Compound; Space group; System; Theory; Energy difference ΔE with respect to the C2/m arrangement having 56% dissimilar-atom pairs [meV atom⁻¹]
BiSbSeTe₂; C2/m; C2/m order with 67% unlike pairs; LDA; 0.756